DFT results

* Bi2ScRhO6 [P21/c]: r²SCAN with spin–orbit coupling valence spin splitting 0.00 meV, valence spin splitting coefficient α 0.00 eV Å, conduction spin splitting 0.00 meV, conduction spin splitting coefficient α 0.00 eV Å
* NaClF2 [R-3m]: r²SCAN with spin–orbit coupling valence spin splitting 0.00 meV, valence spin splitting coefficient α 0.00 eV Å, conduction spin splitting 0.00 meV, conduction spin splitting coefficient α 0.00 eV Å
* Na2Cd2PoO6 [C2/m]: r²SCAN with spin–orbit coupling valence spin splitting 0.00 meV, valence spin splitting coefficient α 0.00 eV Å, conduction spin splitting 0.00 meV, conduction spin splitting coefficient α 0.00 eV Å
* CsLi2SbS4 [I-42m]: r²SCAN with spin–orbit coupling valence spin splitting 0.00 meV, conduction spin splitting 0.00 meV
* boron nitride [P-6m2]: r²SCAN with spin–orbit coupling valence spin splitting 0.00 meV, conduction spin splitting 0.00 meV
* K3CaHg2F9 [P-3m1]: r²SCAN with spin–orbit coupling valence spin splitting 0.00 meV, valence spin splitting coefficient α 0.00 eV Å, conduction spin splitting 0.00 meV, conduction spin splitting coefficient α 0.00 eV Å
* Na4CdSi2Se6 [C2]: r²SCAN with spin–orbit coupling valence spin splitting 26 meV, conduction spin splitting 0.00 meV
* MgGaBr3 [Pnma]: r²SCAN with spin–orbit coupling valence spin splitting 0.00 meV, valence spin splitting coefficient α 0.00 eV Å, conduction spin splitting 0.00 meV, conduction spin splitting coefficient α 0.00 eV Å
* C6H16N6O6 [P21/c]: r²SCAN with spin–orbit coupling valence spin splitting 0.00 meV, valence spin splitting coefficient α 0.00 eV Å, conduction spin splitting 0.00 meV, conduction spin splitting coefficient α 0.00 eV Å
* CaMg3GeN4 [Cm]: r²SCAN with spin–orbit coupling valence spin splitting 0.00 meV, conduction spin splitting 0.00 meV, conduction spin splitting coefficient α 0.05 eV Å
* caesium hexahydroperoxostannate [P-3]: r²SCAN with spin–orbit coupling valence spin splitting 0.00 meV, valence spin splitting coefficient α 0.00 eV Å, conduction spin splitting 0.00 meV, conduction spin splitting coefficient α 0.00 eV Å
* K2AuOH [P21/m]: r²SCAN with spin–orbit coupling valence spin splitting 0.00 meV, valence spin splitting coefficient α 0.00 eV Å, conduction spin splitting 0.00 meV, conduction spin splitting coefficient α 0.00 eV Å
* Rb4US5 [I4/m]: r²SCAN with spin–orbit coupling valence spin splitting 0.00 meV, valence spin splitting coefficient α 0.00 eV Å, conduction spin splitting 0.00 meV, conduction spin splitting coefficient α 0.00 eV Å
* CsHB2P2O9 [P21/c]: r²SCAN with spin–orbit coupling valence spin splitting 0.00 meV, valence spin splitting coefficient α 0.00 eV Å, conduction spin splitting 0.00 meV, conduction spin splitting coefficient α 0.00 eV Å
* zinc aluminum telluride [Fd-3m]: r²SCAN with spin–orbit coupling valence spin splitting 0.00 meV, valence spin splitting coefficient α 0.00 eV Å, conduction spin splitting 0.00 meV, conduction spin splitting coefficient α 0.00 eV Å
* Cu2HfSe3 [C2/m]: r²SCAN with spin–orbit coupling valence spin splitting 0.00 meV, valence spin splitting coefficient α 0.00 eV Å, conduction spin splitting 0.00 meV, conduction spin splitting coefficient α 0.00 eV Å